Computed values

1. a parallel bilayer of WS2 in AbA BcB stacking, sites lettered from the bottom, anions in capitals: rev-vdW-DF2 (remark: not checked against measurements) Ev vs. top-surface vacuum level -5.585 eV, E_CBM w.r.t. the vacuum above the top surface -4.164 eV
2. alpha-gallium nitride, Ti in an interstitial position, charge +3, spin 1/2, about Cs symmetry, nucleus: Ga with 4 N at 1.91 to 2.01 Å, 2.81 Å from the atom with the most spin: DD-PBE0 on HSE06 geometries ⁶⁹Ga quadrupole coupling constant 24.9 MHz, atomic spin population (Voronoi partitioning) 0.007 electrons
3. β-Ga2O3 [C2/m], Pt on Ga's site, on the Ga site with 6 O neighbours at a mean 2.00 Å, net spin 0 μB at charge +1 and 1 μB at charge 0: HSE06 (remark: the host also self-traps holes; such values missed their lab check) full width at half maximum of the emission band at 0 K for hole capture at charge 0 0.64 eV
4. amorphous mixed oxide of indium, gallium and zinc in the atomic proportions 2:1:1, Ga atom (bonded to 4 O; 3.55 Å from the defect) at an O vacancy holding two H (charge +2; as one H on metal and a hydroxyl; the missing O was bonded to 2 Ga and 1 Zn; nearest metals Ga at 1.8 Å, Ga at 1.9 Å, Zn at 2.1 Å, Ga at 2.5 Å and Ga at 3.7 Å): LAK on r2SCAN geometries (remark: such values missed their lab check; a learned potential made the glass) quadrupole interaction constant C_Q of the ⁷¹Ga nucleus 17.7 MHz
5. reaction Rh(EtCp)(chd)(g) + 26 H2O(g) → Rh(s) + 13 CO2(g) + 69/2 H2(g), chd: 1,3-cyclohexadiene: optB88-vdW//rev-vdW-DF2 (remark: this method missed its lab check, putting depositions too far uphill) ΔE_rxn (electronic) 10.61 eV, Gibbs reaction energy at 200 °C, all gases at 1 bar each -5.97 eV, Gibbs reaction energy at 300 °C, all gases at 1 bar each -8.16 eV, Gibbs reaction energy at 400 °C, all gases at 1 bar each -10.44 eV
6. Si-N cleavage reaction in the SiN_x wet etch by aqueous H3PO4 (model cluster Si(OH)3-NH2), 2 additional explicit H₂O, etchant at 1 mol L⁻¹, associative reaction path: r2SCAN-D4/SMD//B3LYP-D4 (remark: this method missed its lab check; ωB97M-V's Si-N barriers are far below those from measured etch rates) ΔG‡ at 25 °C (maximum rise in G from the reactants or any prior minimum) 27.1 kJ/mol, log10 of the per-bond transition state theory rate in s⁻¹ at 25 °C in 1 M etchant 8.0
7. freestanding (001)-oriented ZrO2 thin film 6 cation layers thick, cut from the ferroelectric orthorhombic Pca2_1 phase, c as the polar axis, each termination takes up 4 H2O per cell of area 27 Å², terminations named for their as-cleaved polarity: LDA on r2SCAN+rVV10 geometries (remark: not checked against measurements; the film left that phase as it relaxed, and what it became depends on the search; some molecules are loosely bound and turn easily; sensitive to the arrangement of H) vacuum level offset ΔE_vac (positive polar face minus negative polar face) -1.55 eV
8. water-solvated [Zr(C2H3O2)2(OH)2(H2O)] complex, distorted pentagonal bipyramidal, singlet, ligand bound by 4 carboxyl O; ligand, in any protonation state: acetate: B3LYP-D4/C-PCM with no outer waters Zr–O(carboxy) bond length, shortest 2.258 Å, longest Zr–O(carboxyl) bond length 2.286 Å, length of the shortest Zr–OH bond 1.970 Å, longest Zr–O(hydroxo) distance 1.998 Å, Zr–OH2 bond length 2.330 Å